Task: estimate the N12 result for indium(II) telluride-II (ε_[111] = -2%, uniaxial) (remark: without LO-TO splitting).
Answer: highest Γ-point phonon frequency 76 cm-1